Simulation summary

Task: estimate the PBEsol result for monoclinic ZnV2Se4 [C2/m].
Answer: ΔEf -0.66 eV atom⁻¹

Q: What does LDA give for Fe6AlGaSi4 [P6/mmm] (remark: doubtful: it includes the strain energy of another functional's geometry)?
A: The ΔEf is -0.33 eV atom⁻¹.

Q: What does AM05 give for monoclinic BAlSb2 [Cm]?
A: The mean density of states in a window of roughly ±0.2 eV centred on EF is 0.317 states/eV per atom and the average vF is 8.153 10⁵ m/s.

Q: What does r²SCAN give for tetragonal Ti2AuNiCu2In2 [P-4m2]?
A: The bulk modulus is 143 GPa.

Task: estimate the r²SCAN result for trigonal ordered In0.75Ga0.25P0.25As0.75 [P3m1] (-1.5% biaxial strain in the (0001) plane).
Answer: unit cell dimension a 4.132 Å, lattice parameter c 13.94 Å, density ρ 5.397 g cm⁻³, average nearest-neighbor distance 2.529 Å, minimum distance from P to its nearest neighbors 2.542 Å and largest P–ligand distance in the first coordination shell 2.552 Å

Q: What does PBEsol give for rhombohedral Li3VSSe3 [R3m]?
A: The bulk modulus is 11 GPa.

Q: What does SevenNet-0 (machine-learned potential) give for trigonal Co2Cu7Sn3 [P3m1]?
A: The min. optical phonon freq. at Γ (imag. as negative) is 23.78 cm^-1.

Task: estimate the HISS result for rhombohedral MnB2GeO6 [R-3] (spins alternating (0001) planes).
Answer: volume per atom 9.1 Å³/atom